HgZnSeS (R3m), 2:2 superlattice by DFT-PBE => mass density 6.209 g cm⁻³, average nearest-neighbor distance 2.468 Å, a 4.131 Å, lattice parameter c 40.93 Å, average bond length from Se to its 4 closest atoms 2.583 Å, average bond length from S to its 4 closest atoms 2.507 Å
trigonal Pd2Ni2SeSTe2 (P3m1), superlattice with a 2 + 2 repeat by DFT-PBE => mass density 7.902 g cm⁻³, average nearest-neighbor distance 2.582 Å, a 3.908 Å, lattice parameter c 22.14 Å, average bond length from Se to its 6 closest atoms 2.643 Å, average bond length from S to its 6 closest atoms 2.617 Å
Pd4BiAs2PBr4 (P1), 1 + 1 superlattice by DFT-PBE => mass density 6.526 g cm⁻³, average nearest-neighbor distance 2.446 Å, a 6.015 Å, b-axis length 6.778 Å, lattice parameter c 7.088 Å, average bond length from P to its 4 closest atoms 2.344 Å
CdHgO2 (P3m1) by DFT-PBEsol => mass density 8.549 g cm⁻³, average nearest-neighbor distance 2.207 Å, a 3.685 Å, lattice parameter c 5.699 Å, average bond length from Cd to its 4 closest atoms 2.198 Å
MgPtTlSi (P6<sub>3</sub>mc) by DFT-PBE => mass density 8.097 g cm⁻³, average nearest-neighbor distance 2.689 Å, a 4.107 Å, lattice parameter c 12.69 Å, average bond length from Tl to its 11 closest atoms 3.448 Å
TiSnSe<sub>4</sub> (P3m1) by PBE+D3(BJ) => mass density 5.689 g cm⁻³, average nearest-neighbor distance 2.636 Å, a 3.680 Å, lattice parameter c 12.01 Å, average bond length from Se to its 3 closest atoms 2.637 Å
Nb6IrAu (P-4m2), 2 + 2 superlattice by DFT-PBE => mass density 11.17 g cm⁻³, average nearest-neighbor distance 2.650 Å, a 5.201 Å, lattice parameter c 10.40 Å, average bond length from Au to its 12 closest atoms 2.926 Å, average bond length from Ir to its 12 closest atoms 2.889 Å
VMoN2 (P-6m2) by DFT-PBEsol => mass density 7.925 g cm⁻³, average nearest-neighbor distance 2.091 Å, a 2.793 Å, lattice parameter c 5.426 Å, average bond length from V to its 6 closest atoms 2.076 Å
TiAu (P-3m1), 2:2 superlattice by DFT-PBE => mass density 11.44 g cm⁻³, average nearest-neighbor distance 2.793 Å, a 3.010 Å, lattice parameter c 9.055 Å, average bond length from Au to its 12 closest atoms 2.963 Å, average bond length from Ti to its 12 closest atoms 2.902 Å
LiGaSeS (P2/c), 2:2 superlattice by DFT-PBEsol => mass density 4.437 g cm⁻³, average nearest-neighbor distance 2.514 Å, a 6.176 Å, b-axis length 7.271 Å, lattice parameter c 6.257 Å, conventional-cell β 90.55 degrees
NiPtFe<sub>2</sub> (P4/mmm), 4:4 superlattice by DFT-PBE => mass density 11.91 g cm⁻³, average nearest-neighbor distance 2.580 Å, a 2.654 Å, lattice parameter c 28.94 Å, average bond length from Ni to its 12 closest atoms 2.567 Å, average bond length from Pt to its 12 closest atoms 2.680 Å
AlGaB<sub>4</sub>N<sub>6</sub> (Pm), 2:2 superlattice by DFT-r2SCAN => mass density 4.117 g cm⁻³, average nearest-neighbor distance 1.592 Å, a 6.829 Å, b-axis length 2.765 Å, lattice parameter c 9.570 Å, conventional-cell β 90.02 degrees
Al<sub>2</sub>Ga<sub>2</sub>P<sub>3</sub>As (Amm2), 1:1 superlattice by DFT-PBE => mass density 3.484 g cm⁻³, average nearest-neighbor distance 2.394 Å, a 3.936 Å, b-axis length 7.871 Å, lattice parameter c 11.12 Å, average bond length from Ga to its 4 closest atoms 2.413 Å
trigonal InGaAl2N4 (P3m1), superlattice with a 2 + 2 repeat by DFT-PBEsol => mass density 5.144 g cm⁻³, average nearest-neighbor distance 1.929 Å, a 3.223 Å, lattice parameter c 21.14 Å, average bond length from Ga to its 4 closest atoms 1.964 Å, average bond length from In to its 4 closest atoms 2.100 Å
NiFe<sub>2</sub>Co (P-6m2) by DFT-PBE => mass density 8.359 g cm⁻³, average nearest-neighbor distance 2.510 Å, a 2.510 Å, lattice parameter c 8.348 Å, average bond length from Ni to its 12 closest atoms 2.519 Å
Ba<sub>2</sub>Cd<sub>2</sub>BiAsF<sub>2</sub> (P4mm), 1:1 superlattice by DFT-PBE => mass density 6.606 g cm⁻³, average nearest-neighbor distance 2.787 Å, a 4.575 Å, lattice parameter c 9.863 Å, average bond length from Bi to its 4 closest atoms 3.004 Å, average bond length from As to its 4 closest atoms 2.847 Å
YIrMg (Imma) by DFT-PBEsol => mass density 8.670 g cm⁻³, average nearest-neighbor distance 2.738 Å, a 5.745 Å, b-axis length 5.812 Å, lattice parameter c 7.008 Å, average bond length from Mg to its 6 closest atoms 2.752 Å
SnGe3Se4 (Pm) by DFT-PBEsol => mass density 5.828 g cm⁻³, average nearest-neighbor distance 2.676 Å, a 4.051 Å, b-axis length 8.011 Å, lattice parameter c 5.731 Å, conventional-cell β 91.61 degrees
orthorhombic ZnCdTi2C2Se2 (Pmm2), superlattice with a 1 + 1 repeat by DFT-PBE => mass density 5.011 g cm⁻³, average nearest-neighbor distance 2.163 Å, a 3.535 Å, b-axis length 7.675 Å, lattice parameter c 5.563 Å, average bond length from Cd to its 2 closest atoms 2.262 Å
2H delafossite copper gallium oxide by DFT-PBE => mass density 6.001 g cm⁻³, average nearest-neighbor distance 1.910 Å, a 3.022 Å, lattice parameter c 11.57 Å, average bond length from Ga to its 6 closest atoms 2.020 Å; vs lab value: CuGaO2 (R-3m): density = 6.034 g/cm³ (X-ray)
Nb<sub>2</sub>Ta<sub>2</sub>S<sub>3</sub>Te<sub>3</sub>Se<sub>2</sub> (P3m1) by rVV10 => mass density 6.919 g cm⁻³, average nearest-neighbor distance 2.633 Å, a 3.536 Å, lattice parameter c 26.25 Å, average bond length from Nb to its 6 closest atoms 2.636 Å
Hf<sub>3</sub>Zr<sub>3</sub>C<sub>2</sub>N<sub>2</sub> (Pm), 2:2 superlattice by DFT (LDA) => mass density 10.16 g cm⁻³, average nearest-neighbor distance 2.227 Å, a 8.614 Å, b-axis length 3.241 Å, lattice parameter c 10.74 Å, conventional-cell β 110.2 degrees
HfZrGeSiO<sub>8</sub> (I-4), 1:1 superlattice by DFT-r2SCAN => mass density 6.853 g cm⁻³, average nearest-neighbor distance 1.783 Å, a 4.796 Å, lattice parameter c 10.50 Å, average bond length from Hf to its 8 closest atoms 2.185 Å, average bond length from Zr to its 8 closest atoms 2.212 Å
Ta<sub>2</sub>AsP (Imm2) by DFT-PBEsol => mass density 11.94 g cm⁻³, average nearest-neighbor distance 2.537 Å, a 3.350 Å, b-axis length 3.391 Å, lattice parameter c 11.45 Å, average bond length from Ta to its 6 closest atoms 2.561 Å